r²SCAN+rVV10 on rev-vdW-DF2 geometries predicts that one Ru atom on free-standing monolayer 1H-TaS2 with one Ta vacancy (remark: this method missed its lab check; noisy, as this method makes the sheet falsely magnetic) has a binding energy (at its deepest site, against the free atom, positive if bound) of 11.39 eV and an energy relative to an adatom on the pristine sheet (at its deepest site) of -6.96 eV.